Computed values

At the r2SCAN on HSE06 geometries level, C on Si's site next to Ti on Si's site in β-Si3N4 (P63/m) (charge -1, spin 1/2, about Cs symmetry, nucleus: N with 1 C at 1.34 Å, 1 Si at 1.71 Å and 1 Ti at 1.99 Å, 1.99 Å from the atom with the most spin) shows a net spin on the atom (in its Voronoi cell) of 0.020 electrons.
According to DD-PBE0 on HSE06 geometries, a substitutional iridium impurity at the zirconium site (Ir_Zr) in m-zirconia (charge +3, spin 2, about C1 symmetry, nucleus: Ir with 6 O at 1.86 to 2.00 Å, part of the defect and with the most spin) has a net spin on the atom (in its Voronoi cell) of 1.597 electrons.
At the r2SCAN on HSE06 geometries level, a substitutional gold impurity at the silicon site (Au_Si) in 4H-silicon carbide (4H polytype, charge -1, spin 1, on the hexagonal site of Si, about Cs symmetry, nucleus: C with 4 Si at 1.87 to 1.89 Å, 4.78 Å from the atom with the most spin, mean of 4 alike) (remark: the ground state is unsure) shows a net spin on the atom (in its Voronoi cell) of 0.041 electrons.
According to HSE06 hybrid DFT, a tin–chromium defect pair (Sn_Si–Cr_i) in silicon (charge +1, spin 5/2, about C2v symmetry, nucleus: Si with 4 Si at 2.34 to 2.36 Å, 4.54 Å from the atom with the most spin, mean of 4 alike) has a net spin on the atom (in its Voronoi cell) of 0.008 electrons, a net s spin on the atom (in its PAW sphere) of 0.001 electrons, a net p spin on the atom (in its PAW sphere) of 0.001 electrons and a net d spin on the atom (in its PAW sphere) of 0.001 electrons.
At the DD-PBE0 on HSE06 geometries level, a hafnium–hafnium defect pair (Hf_La–Hf_La) in hexagonal lanthanum oxide (P-3m1, no. 164) (charge +1, spin 1/2, about C1 symmetry, nucleus: La with 7 O at 2.38 to 2.73 Å, 3.99 Å from the atom with the most spin) (remark: this charge is never the stable one) shows a net spin on the atom (in its Voronoi cell) of 0.006 electrons.
At the r2SCAN on HSE06 geometries level, a fluorine–lanthanum defect pair (F_O–La_Hf) in hafnium oxide (Pca21, no. 29) (charge -1, spin 1/2, on the O site with 3 Hf at a mean 2.10 Å, about C1 symmetry, nucleus: Hf with 6 O at 2.07 to 2.40 Å and 1 F at 2.15 Å, with the most spin) (remark: this charge is never the stable one; the electron may be partly the host's own) shows a net spin on the atom (in its Voronoi cell) of 0.269 electrons.
At the DD-PBE0 on HSE06 geometries level, Ag on Ti's site in tetragonal SrTiO3 (I4/mcm) (charge 0, spin 1/2, about C1 symmetry, nucleus: Ag with 6 O at 1.97 to 2.11 Å, part of the defect and with the most spin) (remark: this charge is never the stable one; some of the distortion may be the host's own) shows a net spin on the atom (in its Voronoi cell) of 0.362 electrons.
According to HSE06 hybrid DFT, Ag on Ge's site in diamond-cubic Ge (Fd-3m) (at the measured lattice, charge -2, spin 1/2, about Cs symmetry, nucleus: Ge with 4 Ge at 2.45 to 2.46 Å, 4.01 Å from the atom with the most spin, mean of 2 alike) (remark: probably depends on the cell's size; sensitive to the k-mesh) has a net spin on the atom (in its Voronoi cell) of 0.033 electrons, a net s spin on the atom (in its PAW sphere) of 0.003 electrons, a net p spin on the atom (in its PAW sphere) of 0.018 electrons and a net d spin on the atom (in its PAW sphere) of 0.001 electrons.
According to PBEsol on HSE06 geometries, a nitrogen–lithium defect pair (N_O–Li_i) in alpha-quartz silica (charge +1, spin 1/2, about C1 symmetry, nucleus: Si with 3 O at 1.60 to 1.61 Å and 1 N at 1.73 Å, 1.73 Å from the atom with the most spin) has a net spin on the atom (in its Voronoi cell) of 0.002 electrons.
According to r2SCAN on HSE06 geometries, an aluminum–nitrogen defect pair (Al_Si–N_O) in zircon-type hafnium silicate (charge +1, spin 1/2, about C1 symmetry, nucleus: Si with 4 O at 1.60 to 1.75 Å, 2.55 Å from the atom with the most spin) (remark: this charge is never the stable one) has a net spin on the atom (in its Voronoi cell) of 0.009 electrons.
According to DD-PBE0 on HSE06 geometries, a nitrogen–phosphorus defect pair (N_O–P_Si) in zircon-type ZrSiO4 (charge +1, spin 1/2, about Cs symmetry, nucleus: P with 3 O at 1.54 Å and 1 N at 1.63 Å, part of the defect, 1.63 Å from the atom with the most spin) has a net spin on the atom (in its Voronoi cell) of 0.014 electrons.
According to DD-PBE0 on HSE06 geometries, a silicon–vacancy defect pair (Si_Ga–V_Ga) in gallium phosphide (charge +1, spin 3/2, about Cs symmetry, nucleus: Ga with 4 P at 2.34 to 2.39 Å, 5.98 Å from the atom with the most spin, mean of 2 alike) (remark: the ground state is unsure) has a net spin on the atom (in its Voronoi cell) of 0.011 electrons.
At the PBEsol on HSE06 geometries level, a substitutional cobalt impurity at the hafnium site (Co_Hf) in ordered Hf0.5Zr0.5O2 (Pc, no. 7) (polar orthorhombic phase, Hf and Zr in alternate (001) planes, charge -3, spin 1, about C1 symmetry, nucleus: Co with 3 O at 2.02 to 2.09 Å, part of the defect and with the most spin) shows a net spin on the atom (in its Voronoi cell) of 1.990 electrons.
According to PBEsol on HSE06 geometries, a substitutional nickel impurity at the titanium site (Ni_Ti) in anatase titanium dioxide (I41/amd, no. 141) (charge +2, spin 1, about C2 symmetry, nucleus: Ni with 6 O at 1.84 to 1.86 Å, part of the defect, 1.84 Å from the atom with the most spin) (remark: a lower, rearranged state exists) has a net spin on the atom (in its Voronoi cell) of 0.237 electrons.
At the r2SCAN on HSE06 geometries level, a chlorine–germanium defect pair (Cl_O–Ge_Al) in α-alumina (R-3c, no. 167) (charge -1, spin 1/2, about C1 symmetry, nucleus: Cl with 3 Al at 2.12 to 2.22 Å and 1 Ge at 2.65 Å, part of the defect, 2.65 Å from the atom with the most spin) shows a net spin on the atom (in its Voronoi cell) of 0.061 electrons.
At the HSE06 hybrid DFT level, a gallium–vacancy defect pair (Ga_Si–V_Si) in zinc blende Si0.5Ge0.5 (F-43m, no. 216) (an ordered alloy, charge 0, spin 1/2, about C1 symmetry, nucleus: Ge with 3 Si at 2.42 to 2.51 Å, 3.71 Å from the atom with the most spin) shows a net spin on the atom (in its Voronoi cell) of 0.038 electrons, a net s spin on the atom (in its PAW sphere) of 0.007 electrons, a net p spin on the atom (in its PAW sphere) of 0.014 electrons and a net d spin on the atom (in its PAW sphere) of 0.002 electrons.